{"formula": "α-cristobalite SiO₂(101) with a single-silanol density of 4.9 nm⁻²", "case": "band of the symmetric C-H stretch of CH3 bonded to N (4 modes per cell) at the reacting site after the step O-SiMe3* + ZrCp(NMe2)3 → O-Zr(C5H5)(NMe2)2* + SiMe3(NMe2) (earlier: SiMe3(NMe2) binds at O-H and loses NMe2 as HNMe2), slab model with a cell area of 1.6 nm²", "xc": "rev-vdW-DF2", "remark": "not checked against measurements; the product may have lower forms", "infrared intensity (per cell, field normal to the surface) [km/mol]": 39}